Crystal; Symmetry; Case; Functional; Remark; Result
TaNbC; P3m1; neutral Ta vacancy defect, 27-atom cell; DFT-r2SCAN; -; D(E) averaged from about 0.4 eV below to about 0.4 eV above EF 0.421 states/eV per atom
CaCu3S3; R-3; substitutional Mg on the Ca site, 1 in 4; DFT-r2SCAN; -; D(E) averaged from about 0.4 eV below to about 0.4 eV above EF 0.640 states/eV per atom
TaNb14Rh; P4/mmm; neutral Nb vacancy (site 5 of 5), 32-atom cell; DFT-PBEsol; -; D(E) averaged from about 0.4 eV below to about 0.4 eV above EF 1.092 states/eV per atom
V6CrOsRu4; Immm; -; r2SCAN+rVV10; -; "D(E) averaged from about 0.4 eV below to about 0.4 eV above EF 1.067 states/eV per atom; mixing energy relative to V6CrRu5 and V6CrOs5 in the Immm structure -3.910 meV/atom"
Ba2UCoO6; Fm-3m; substitutional In on the Co site, 1 in 4; optB86b-vdW+U+SOC; doubtful; D(E) averaged from about 0.4 eV below to about 0.4 eV above EF 0.304 states/eV per atom
Pd3CuSe6; R3; substitutional S on the Se site (site 1 of 2), 1 in 24; DFT-r2SCAN; -; D(E) averaged from about 0.4 eV below to about 0.4 eV above EF 0.419 states/eV per atom
Mg3Sc3CuGe2; P31m; substitutional Sb on the Ge site, 1 in 6; DFT-r2SCAN; -; D(E) averaged from about 0.4 eV below to about 0.4 eV above EF 0.492 states/eV per atom
V3WAl2C2; P3m1; neutral W-on-Al antisite (next to 6 Al and 6 V), 32-atom cell; DFT-HSE06; -; D(E) averaged from about 0.4 eV below to about 0.4 eV above EF 0.428 states/eV per atom
AlGaIn6N6As2; Cm; -; vdW-DF-cx; -; D(E) averaged from about 0.4 eV below to about 0.4 eV above EF 0.089 states/eV per atom
Sr2Zn4AlSn3; P-4m2; substitutional Y on the Sr site, 1 in 8; DFT-PBEsol; -; D(E) averaged from about 0.4 eV below to about 0.4 eV above EF 0.237 states/eV per atom
CeMnSi; P4/nmm; -; DFT-HSE06; -; D(E) averaged from about 0.4 eV below to about 0.4 eV above EF 0.754 states/eV per atom
infinite-layer CaCuO2; -; substitutional S on the O site, 1 in 16; r2SCAN+D4; -; D(E) averaged from about 0.4 eV below to about 0.4 eV above EF 0.180 states/eV per atom
C15 YbPt2; -; neutral Pt vacancy defect, 24-atom cell; revTPSS; doubtful; D(E) averaged from about 0.4 eV below to about 0.4 eV above EF 0.593 states/eV per atom
SnCd3TeSe3; Fmm2; -; DFT-PBEsol; -; D(E) averaged from about 0.4 eV below to about 0.4 eV above EF 0.183 states/eV per atom
MnNi3; P63/mmc; Fe substituting for Mn, 1 in 6; r2SCAN+rVV10; -; "D(E) averaged from about 0.4 eV below to about 0.4 eV above EF 0.665 states/eV per atom; spin polarization around the Fermi energy -45.97 %; total spin magnetic moment of the cell 33.41 μB; maximum atom-resolved spin moment 3.609 μB"
SrZn3; Pmmn; substitutional Mg on the Zn site (site 1 of 2), 4.17% Mg; r2SCAN+SOC; -; D(E) averaged from about 0.4 eV below to about 0.4 eV above EF 0.442 states/eV per atom